Simulation summary

When W substituting for Nb in YNbO4 [P2/c] (1 in 4) is calculated with GGA-PBEsol, the net spin magnetisation per cell is 0.999 Bohr magnetons and the max. atomic spin moment ms is 0.625 Bohr magnetons.
We ran LDA on a neutral Ba vacancy in BaZrO3 [Cmmm] (under +0.8% of biaxial strain in the (110) plane, 30-atom cell) (remark: doubtful) and found that its net spin magnetisation per cell is 0.226 Bohr magnetons and its max. atomic spin moment ms is 0.019 Bohr magnetons.
When fluorine-site selenium in PbFCl [No. 59] (1-in-8 doping, with -2% equibiaxial strain parallel to (100)) is calculated with GGA-PBEsol, the net spin magnetisation per cell is 0.930 Bohr magnetons and the max. atomic spin moment ms is 0.357 Bohr magnetons.
We ran GGA-PBE on a neutral Si vacancy in stishovite (SiO2) [P42/mnm] (24-atom cell) (remark: doubtful: the moment doesn't fit the electron count, so bands are partly filled on this k-mesh) and found that its net spin magnetisation per cell is 3.123 Bohr magnetons and its max. atomic spin moment ms is 0.449 Bohr magnetons.
When C substituting for N (site 5 of 8) in GaAlN2 [P3m1] (12.5% C) is calculated with HSE (remark: doubtful), the net spin magnetisation per cell is 0.120 Bohr magnetons and the max. atomic spin moment ms is 0.064 Bohr magnetons.
We ran GGA-PBE on a neutral native yttrium interstitial in YTaO4 (yttrium orthotantalate) [No. 4] (24-atom host supercell) and found that its net spin magnetisation per cell is 1 Bohr magnetons and its max. atomic spin moment ms is 0.172 Bohr magnetons.
When silicon-site aluminum in wurtzite carborundum (1 out of 18) is calculated with GGA-PBE (remark: doubtful), the net spin magnetisation per cell is 0.000 Bohr magnetons and the max. atomic spin moment ms is 0.000 Bohr magnetons.
When the neutral aluminum vacancy in CsAlO2 (caesium aluminate) [No. 227] (32-atom host supercell) is calculated with GGA-PBEsol, the net spin magnetisation per cell is 3 Bohr magnetons and the max. atomic spin moment ms is 0.521 Bohr magnetons.
We ran LDA (VWN) on Hg substituting for Ga in beta-GaS [P63/mmc] (25% Hg) (remark: doubtful) and found that its net spin magnetisation per cell is 0.199 Bohr magnetons and its max. atomic spin moment ms is 0.112 Bohr magnetons.
We ran r²SCAN on the neutral silicon vacancy (site 1 of 2) in GeSi3O8 [No. 71] (48-atom host supercell) and found that its net spin magnetisation per cell is 3.926 Bohr magnetons and its max. atomic spin moment ms is 0.576 Bohr magnetons.
We ran GGA-PBEsol on sulfur-site iodine in a sheet of HfSSe (doped with 14.3% iodine) (remark: doubtful) and found that its net spin magnetisation per cell is 0.315 Bohr magnetons and its max. atomic spin moment ms is 0.023 Bohr magnetons.
When oxygen-site nitrogen (next to 2 Al and 2 Y) in YAlO3 (yttrium monoaluminate) [No. 155] (doped with 16.7% nitrogen) is calculated with LDA, the net spin magnetisation per cell is 1 Bohr magnetons and the max. atomic spin moment ms is 0.245 Bohr magnetons.